DFT results

HSE06 run on ordered Si0.5Ge0.5 [R3, no. 146], neutral Ge-site vacancy (V_Ge) (next to 4 Si), simulation box of 32 atoms finished: computed highest occupied to lowest unoccupied eigenvalue gap = 0.000 eV
LDA run on MgGeP2 [I-42d], Hf substituting for Mg, 1 in 8 finished: computed highest occupied to lowest unoccupied eigenvalue gap = 0.000 eV